Within GGA-PBEsol, BeZn4Se4Te (#44) is found to have an average volume per atom of 22.2 A^3/atom.

ordered Ga0.2Al0.8N (#44) (-0.5% uniaxial strain along [100]) was studied in GGA-PBEsol, where its strain energy equals 0.272 meV/atom and its applied uniaxial stress (σ > 0 for tension) equals -1.542 GPa.

ordered In0.25Al0.75N (#156) (+3% uniaxial strain along [0001], other dimensions held) was studied in HSE06 hybrid DFT, where its calculated electronic band gap equals 2.27 eV.

Within r2SCAN meta-GGA, RbScZnBr4Cl2 (C2) is found to have a maximum zone-centre vibrational frequency of the computational cell of 296.4 cm^-1 and a ΔE_mix vs. P312 RbScZnBr6 and P312 RbScZnCl6 of -0.364 meV/atom.

Within r2SCAN meta-GGA, silver thallium selenide (AgTlSe2) (#166) (+2.4% biaxial strain in the (11-20) plane, other dimensions held) is found to have a DOS near EF (about ±0.2 eV) of 0.638 states/eV per atom, an avg. Fermi velocity vF of 4.508 10⁵ m/s, a strain energy of 10.71 meV/atom and a mean in-plane stress (negative in compression) of 2.727 GPa.

Within N12, ordered Hf1.25Zr0.75O (#8) is found to have a DOS near EF (about ±0.4 eV) of 0.430 states/eV per atom and a ΔE_mix vs. Pnnm Zr2O and Pnnm Hf2O of 3.416 meV/atom.

Within GGA-PBEsol, ZrPdAl2 (Cmcm) (remark: without LO-TO splitting) is found to have a maximum zone-center phonon frequency (no LO-TO splitting) of 394 cm^-1.

tantalum platinum germanide (TaPtGe) (#11) was studied in GGA-PBEsol, where its density ρ equals 15.59 g/cm³, its mean NN distance equals 2.565 angstrom, its a equals 4.238 angstrom, its unit-cell edge length b equals 3.496 angstrom, its c equals 6.568 angstrom and its lattice parameter β (conventional cell) equals 100.9 deg.

indium vanadium oxide (InVO2) (#166) (+3% shear strain between [0001] and [1-100]) was studied in r2SCAN meta-GGA, where its DOS near EF (about ±0.2 eV) equals 0.522 states/eV per atom, its avg. Fermi velocity vF equals 1.939 10⁵ m/s, its spin polarisation of the electronic states near the Fermi level equals 78.03 %, its largest local spin magnetic moment μ_spin equals 1.549 Bohr magnetons, its strain energy equals 1.215 meV/atom and its τ equals 0.974 GPa.

gallium tantalum oxide (GaTaO4) (#216) was studied in r2SCAN meta-GGA, where its CBM effective mass equals 0.74 m_e.

Within r2SCAN meta-GGA, Si3N2O3 (Cmcm) (remark: doubtful: it relaxed to a cell whose proportions differ from the given one's by over 8%) is found to have a bulk modulus B of 224 GPa.

lithium silver aluminum selenide (LiAgAl2Se4) (#121) was studied in HSE06 hybrid DFT, where its a equals 5.543 angstrom, its c equals 12.39 angstrom, its density ρ equals 4.227 g/cm³, its mean NN distance equals 2.457 angstrom and its avg. distance from Se to its 4 NNs equals 2.502 angstrom.